DFT results

a-SiO₂ (4.1 OH/nm²), reaction O-[C5H10F3Si]* + MoCl5 → O-MoCl4* + [C5H10F3Si]Cl at a full inhibitor layer of (dimethylamino)dimethyl(3,3,3-trifluoropropyl)silane (bound by SiMe2(C2H4CF3)(NMe2) + H* → SiC5H10F3* + C2H7N; 2.1 per nm²), 1.45 nm² supercell, gas pressure 10 Pa | transition-state theory on HSE06-D3(BJ)//r2SCAN+rVV10 (remark: not checked against measurements; one patch of a glass that a learned potential made; the slab has a lower form; with estimated vibrations) | log10(net TOF / s⁻¹) at 250 °C, without competing reactions: -17.0 | log10(net TOF / s⁻¹) at 400 °C, without competing reactions: -13.3 | log10(net TOF / s⁻¹) at 550 °C, without competing reactions: -11.0
clean TiN(100) surface, reaction SiMe2(nOct)(NMe2) → C12H28NSi* + H* (by C-H scission, with the H going to the surface's N; SiMe2(nOct)(NMe2) = (dimethylamino)dimethyl(octyl)silane), 1.78 nm² supercell, gas pressure 10 Pa | transition-state theory on r2SCAN+rVV10 (remark: this method missed its lab check on sticking probabilities; crowded by its periodic images; the product can fall back, so it assumes a further step that takes 1 s; with estimated vibrations) | log10(net TOF / s⁻¹) at 150 °C, without competing reactions: -10.6 | log10(net TOF / s⁻¹) at 250 °C, without competing reactions: -8.5 | log10(net TOF / s⁻¹) at 350 °C, without competing reactions: -9.4 | log10(net TOF / s⁻¹) at 450 °C, without competing reactions: -10.3
clean W(110) surface, reaction [C8H18O3P]H* + MoCl5 → [C8H18O3P]MoCl4* + HCl at a full inhibitor layer of octylphosphonic acid (bound by OctPO3H2 → PC8H18O3* + ½ H2; 5.4 per nm²), 1.48 nm² supercell, gas pressure 10 Pa | transition-state theory on rev-vdW-DF2//r2SCAN+rVV10 (remark: not checked against measurements; each molecule is taken to wait as the bound ion; from a constrained structure, not a true saddle; the adsorbed precursor is ionized, so this holds only at about one per cell; the final products' energy is unknown; with estimated vibrations) | log10(net TOF / s⁻¹) at 250 °C, without competing reactions: -24.1 | log10(net TOF / s⁻¹) at 400 °C, without competing reactions: -18.9 | log10(net TOF / s⁻¹) at 550 °C, without competing reactions: -15.7
a-Al₂O₃ (7.2 OH/nm²), reaction O-[C4H12NSi]* + Mo(NtBu)2(NMe2)2 → O-Mo(NtBu)2(NMe2)* + [C4H12NSi]NMe2 (Mo(NtBu)2(NMe2)2 = bis(tert-butylimido)bis(dimethylamido)molybdenum) at a full inhibitor layer of bis(dimethylamino)dimethylsilane (bound by SiMe2(NMe2)2 + H* → SiC4H12N* + C2H7N; 1.8 per nm²), less one molecule per cell,, 1.11 nm² supercell, gas pressure 10 Pa | transition-state theory on r2SCAN+rVV10 (remark: not checked against measurements; an unconfirmed saddle; crowded by its periodic images; one patch of a glass that a learned potential made; other bonds change too; the slab has a lower form; with estimated vibrations) | log10(net TOF / s⁻¹) at 150 °C, without competing reactions: -11.5 | log10(net TOF / s⁻¹) at 250 °C, without competing reactions: -10.6 | log10(net TOF / s⁻¹) at 350 °C, without competing reactions: -9.9
amorphous Si₃N₄ surface with 4.3 NH₂ nm⁻² and 4.3 NH nm⁻², reaction NH2* + OctPO3H2 → C8H18O3P* + NH3 (OctPO3H2 = octylphosphonic acid), 2.33 nm² supercell, gas pressure 10 Pa | transition-state theory on rev-vdW-DF2//r2SCAN+rVV10 (remark: this method missed its lab check on sticking probabilities; its edge-sharing tetrahedra may be unusually reactive; one patch of a glass that a learned potential made; other bonds change too; the slab has a lower form) | log10(net TOF / s⁻¹) at 150 °C, without competing reactions: 3.3 | log10(net TOF / s⁻¹) at 250 °C, without competing reactions: 3.6 | log10(net TOF / s⁻¹) at 350 °C, without competing reactions: 2.1 | log10(net TOF / s⁻¹) at 450 °C, without competing reactions: 1.0
clean Cu(111) surface, reaction Si(OH)(OtBu)3 → Si(OtBu)3* + OH* (Si(OH)(OtBu)3 = tris(tert-butoxy)(hydroxy)silane), 1.48 nm² supercell, gas pressure 10 Pa | transition-state theory on rev-vdW-DF2//r2SCAN+rVV10 (remark: this method missed its lab check on sticking probabilities; the product can fall back, so it assumes a further step that takes 1 s; with estimated vibrations) | log10(net TOF / s⁻¹) at 150 °C, without competing reactions: -16.9 | log10(net TOF / s⁻¹) at 250 °C, without competing reactions: -16.7 | log10(net TOF / s⁻¹) at 350 °C, without competing reactions: -16.5 | log10(net TOF / s⁻¹) at 450 °C, without competing reactions: -16.4
bare Ru(0001), reaction CoCp2 → C10H9Co* + H* (by C-H scission; CoCp2 = bis(cyclopentadienyl)cobalt) at a full inhibitor layer of aniline (bound by aniline → C6H6N* + ½ H2; 1.9 per nm²), 1.57 nm² cell, gas at 10 Pa | transition-state theory on rev-vdW-DF2//r2SCAN+rVV10 (remark: not checked against measurements; assumes that the H is carried off; with estimated vibrations) | log10(net TOF / s⁻¹) at 150 °C, without competing reactions: 4.3 | log10(net TOF / s⁻¹) at 250 °C, without competing reactions: 4.2 | log10(net TOF / s⁻¹) at 350 °C, without competing reactions: 4.2
Ge(100)-2×1:H, with a single H on every dimer atom, reaction Ge-H* + SiCl4 → Ge-SiCl3* + HCl, 1.28 nm² supercell, gas pressure 10 Pa | transition-state theory on optB88-vdW//r2SCAN+rVV10 (remark: r2SCAN+rVV10 missed its lab check on sticking probabilities; with estimated vibrations) | log10(net TOF / s⁻¹) at 150 °C, without competing reactions: -13.8 | log10(net TOF / s⁻¹) at 250 °C, without competing reactions: -11.1 | log10(net TOF / s⁻¹) at 350 °C, without competing reactions: -9.2 | log10(net TOF / s⁻¹) at 450 °C, without competing reactions: -7.8
clean Ta(110) surface, reaction Hf(NMe2)4 → C8H23HfN4* + H* (by C-H scission; Hf(NMe2)4 = tetrakis(dimethylamido)hafnium), 1.23 nm² supercell, gas pressure 10 Pa | transition-state theory on r2SCAN+rVV10 (remark: this method missed its lab check on sticking probabilities) | log10(net TOF / s⁻¹) at 150 °C, without competing reactions: 4.1 | log10(net TOF / s⁻¹) at 250 °C, without competing reactions: 4.1 | log10(net TOF / s⁻¹) at 350 °C, without competing reactions: 4.0 | log10(net TOF / s⁻¹) at 450 °C, without competing reactions: 4.0
clean Co(0001) surface, reaction Ru(EtCp)2 → Ru(EtCp)* + EtCp* (Ru(EtCp)2 = bis(ethylcyclopentadienyl)ruthenium) at a full inhibitor layer of butylphosphonic acid (bound by BuPO3H2 → PC4H10O3* + ½ H2; 5.4 per nm²), less one molecule per cell,, 1.47 nm² supercell, gas pressure 10 Pa | transition-state theory on rev-vdW-DF2//r2SCAN+rVV10 (remark: not checked against measurements; a surface atom is drawn up, over an unknown barrier; from a constrained structure, not a true saddle; the final products' energy is unknown; with estimated vibrations) | log10(net TOF / s⁻¹) at 150 °C, without competing reactions: -59.5 | log10(net TOF / s⁻¹) at 250 °C, without competing reactions: -48.4 | log10(net TOF / s⁻¹) at 350 °C, without competing reactions: -40.8
clean Mo(110) surface, reaction MoCl5 → MoCl4* + Cl* at a full inhibitor layer of hexanethiol (bound by HexSH → C6H13S* + ½ H2; 5.9 per nm²), 1.54 nm² supercell, gas pressure 10 Pa | transition-state theory on rev-vdW-DF2//r2SCAN+rVV10 (remark: not checked against measurements; each molecule is taken to wait as the bound ion; from a constrained structure, not a true saddle; its electronic state is in doubt; the adsorbed precursor is ionized, so this holds only at about one per cell; the inhibitors move aside, over an unknown barrier; the product can fall back, so it assumes a further step that takes 1 s; the top may be a constrained point on the way into the layer; with estimated vibrations) | log10(net TOF / s⁻¹) at 250 °C, without competing reactions: -17.9 | log10(net TOF / s⁻¹) at 400 °C, without competing reactions: -14.1 | log10(net TOF / s⁻¹) at 550 °C, without competing reactions: -11.7
native-oxide model for ruthenium consisting of a disordered RuO₂ layer on Ru(0001) with 3.8 OH per square nanometre, reaction Ru(EtCp)2 → C14H17Ru* + H* (by C-H scission, on the surface's metal atoms; Ru(EtCp)2 = bis(ethylcyclopentadienyl)ruthenium) at a full inhibitor layer of aniline (bound by aniline + OH* → C6H6N* + H2O; 3.8 per nm²), less one molecule per cell,, 1.57 nm² supercell, gas pressure 10 Pa | transition-state theory on rev-vdW-DF2//r2SCAN+rVV10 (remark: not checked against measurements; its electronic state is in doubt; one patch of a glass that a learned potential made; other bonds change too; the inhibitors move aside, over an unknown barrier; the product can fall back, so it assumes a further step that takes 1 s; with estimated vibrations) | log10(net TOF / s⁻¹) at 150 °C, without competing reactions: -10.4 | log10(net TOF / s⁻¹) at 250 °C, without competing reactions: -11.2 | log10(net TOF / s⁻¹) at 350 °C, without competing reactions: -11.7
amorphous HfO2 with 6.7 OH per nm², reaction O-H* + HfCpCl3 → O-HfCl3* + CpH (HfCpCl3 = trichloro(cyclopentadienyl)hafnium) at a full inhibitor layer of aniline (bound by aniline + OH* → C6H6N* + H2O; 4.2 per nm²), 1.19 nm² cell, gas at 10 Pa | transition-state theory on r2SCAN+rVV10 (remark: not checked against measurements; a surface atom is drawn up, over an unknown barrier; from a constrained structure, not a true saddle; one patch of a glass that a learned potential made; the final products' energy is unknown; the inhibitors move aside, over an unknown barrier; with estimated vibrations) | log10(net TOF / s⁻¹) at 150 °C, without competing reactions: -38.7 | log10(net TOF / s⁻¹) at 250 °C, without competing reactions: -31.7 | log10(net TOF / s⁻¹) at 350 °C, without competing reactions: -26.9
clean NiSi(010) (Pnma setting, b the shortest axis), reaction C4H9S* → C4H9* + S* at a full inhibitor layer of butanethiol (bound by BuSH → C4H9S* + H*; 4.4 per nm²), 1.13 nm² supercell | transition-state theory on optB88-vdW//r2SCAN+rVV10 (remark: r2SCAN+rVV10 missed its lab check on layers' densities and losses; a lower path may exist; the loss may only thin the layer; the product can fall back, so it assumes a further step that takes 1 s; the products may lie far above their lowest places; the slab has a lower form; with estimated vibrations) | log10(net TOF / s⁻¹) at 150 °C, without competing reactions: 0.6 | log10(net TOF / s⁻¹) at 250 °C, without competing reactions: 0.5 | log10(net TOF / s⁻¹) at 350 °C, without competing reactions: 0.5 | log10(net TOF / s⁻¹) at 450 °C, without competing reactions: 0.4
model of the native oxide film on cobalt, wurtzite CoO(0001) with bridging OH at a surface density of 5.7 nm⁻², reaction O-H* + MoO2Cl2 → O-MoO2Cl* + HCl at a full inhibitor layer of butylphosphonic acid (bound by BuPO3H2 → PC4H10O3* + H*; 2.8 per nm²), 1.40 nm² supercell, gas pressure 10 Pa | transition-state theory on rev-vdW-DF2//r2SCAN+rVV10 (remark: not checked against measurements; an unconfirmed saddle; its electronic state is in doubt; other bonds change too; this method nearly closes the oxide's gap; with estimated vibrations) | log10(net TOF / s⁻¹) at 250 °C, without competing reactions: -0.3 | log10(net TOF / s⁻¹) at 400 °C, without competing reactions: -0.6 | log10(net TOF / s⁻¹) at 550 °C, without competing reactions: -0.8
hydroxylated monoclinic ZrO₂(-111) facet bearing 4.5 bridging OH groups per square nanometer, reaction O-H* + Zr(NMe2)4 → O-Zr(NMe2)3* + HNMe2 (Zr(NMe2)4 = tetrakis(dimethylamido)zirconium) at a full inhibitor layer of aniline (bound by aniline + OH* → C6H6N* + H2O; 2.3 per nm²), less one molecule per cell,, 1.33 nm² supercell, gas pressure 10 Pa | transition-state theory on rev-vdW-DF2//r2SCAN+rVV10 (remark: not checked against measurements; other bonds change too; with estimated vibrations) | log10(net TOF / s⁻¹) at 150 °C, without competing reactions: 4.2 | log10(net TOF / s⁻¹) at 250 °C, without competing reactions: 4.1 | log10(net TOF / s⁻¹) at 350 °C, without competing reactions: 3.9
H-terminated Si(110) (one H per top-layer Si atom), reaction RuCp2 → Ru(C5H5)* + C5H5* (opening one of the surface's Si-Si bonds; RuCp2 = bis(cyclopentadienyl)ruthenium), 1.25 nm² supercell, gas pressure 10 Pa | transition-state theory on rev-vdW-DF2//r2SCAN+rVV10 (remark: this method missed its lab check on sticking probabilities; from a constrained structure, not a true saddle; the product isn't quite the equation's; with estimated vibrations) | log10(net TOF / s⁻¹) at 150 °C, without competing reactions: -32.2 | log10(net TOF / s⁻¹) at 250 °C, without competing reactions: -25.9 | log10(net TOF / s⁻¹) at 350 °C, without competing reactions: -21.5 | log10(net TOF / s⁻¹) at 450 °C, without competing reactions: -18.4
bare NiAl(110), reaction Hf(NEtMe)4 → C12H31HfN4* + H* (by C-H scission; Hf(NEtMe)4 = tetrakis(ethylmethylamido)hafnium), 0.92 nm² cell, gas at 10 Pa | transition-state theory on optB88-vdW//r2SCAN+rVV10 (remark: r2SCAN+rVV10 missed its lab check on sticking probabilities; assumes that the H is carried off; crowded by its periodic images; with estimated vibrations) | log10(net TOF / s⁻¹) at 150 °C, without competing reactions: 3.8 | log10(net TOF / s⁻¹) at 250 °C, without competing reactions: 4.0 | log10(net TOF / s⁻¹) at 350 °C, without competing reactions: 4.0 | log10(net TOF / s⁻¹) at 450 °C, without competing reactions: 3.5
model native oxide of Mo: a-MoO₃, 4.1 OH nm⁻², reaction O-H* + HfCl4 → O-HfCl3* + HCl at a full inhibitor layer of ethanol (bound by EtOH + OH* → C2H5O* + H2O; 3.4 per nm²), 1.46 nm² supercell, gas pressure 10 Pa | transition-state theory on rev-vdW-DF2//r2SCAN+rVV10 (remark: not checked against measurements; a structure isn't fully relaxed; from a constrained structure, not a true saddle; one patch of a glass that a learned potential made; the separated products may be too high; with estimated vibrations) | log10(net TOF / s⁻¹) at 150 °C, without competing reactions: -0.7 | log10(net TOF / s⁻¹) at 250 °C, without competing reactions: 2.3 | log10(net TOF / s⁻¹) at 350 °C, without competing reactions: 2.5
bare C54-TiSi2(001), reaction [C5H4N]* + HfCl4 → Cl* + [C5H4N]HfCl3* at a full inhibitor layer of pyridine (bound by pyridine → C5H4N* + H*; 3.8 per nm²), less one molecule per cell,, 1.57 nm² cell, gas at 10 Pa | transition-state theory on r2SCAN+rVV10 (remark: not checked against measurements; a lower path may exist; from a constrained structure, not a true saddle; the product can fall back, so it assumes a further step that takes 1 s; the slab has a lower form; the top may be a constrained point on the way into the layer; with estimated vibrations) | log10(net TOF / s⁻¹) at 150 °C, without competing reactions: -22.9 | log10(net TOF / s⁻¹) at 250 °C, without competing reactions: -18.5 | log10(net TOF / s⁻¹) at 350 °C, without competing reactions: -15.6
a-Ta₂O₅ (4.7 OH/nm²), reaction SiMe3(NMe2) → SiMe3* + NMe2* (SiMe3(NMe2) = (dimethylamino)trimethylsilane), 1.27 nm² supercell, gas pressure 10 Pa | transition-state theory on ωB97M-V//r2SCAN+rVV10 (remark: r2SCAN+rVV10 missed its lab check on sticking probabilities; one patch of a glass that a learned potential made; the product can fall back, so it assumes a further step that takes 1 s; the slab has a lower form; with estimated vibrations) | log10(net TOF / s⁻¹) at 150 °C, without competing reactions: 0.0